DFT results

Crystal & Space group & Method & Magnetisation [T] & Spin polarisation at Fermi level [%] \\
\hline
distrontium rhodate (Sr2RhO4) & I4_1/acd & DFT (r2SCAN) & 0.12 & -100 \\